Simulation summary

With r2SCAN, of the electrons alone, at long wavelengths, we obtain for SrGeF (R3̄m) a real part of the refractive index of 2.903 and a double refraction of 1.026.